Computed values

1. face-centered cubic Pt(100) on top of orthorhombic PtGe2(101): r2SCAN+rVV10 (remark: the work of separation and contact potential missed their lab checks) contact potential 1.25 eV
2. δ-TaNi3(100) on top of cubic SrMg(111): r2SCAN+rVV10 (remark: the work of separation and contact potential missed their lab checks) contact potential 1.76 eV